Simulation summary

Formula	Symmetry	System	Method	Result
IrPd2 intermetallic	Pnma	-	optB88-vdW	DOS within ~0.4 eV of E_F 1.451 states/eV per atom
Zr3TiSe4 (zirconium titanium selenide)	Fdd2	-0.8% equibiaxial strain in (100)	r2SCAN	DOS within ~0.4 eV of E_F 0.475 states/eV per atom; E_strain 1.572 meV per atom; average in-plane stress (σ_xx + σ_yy)/2 (tensile > 0) -1.589 GPa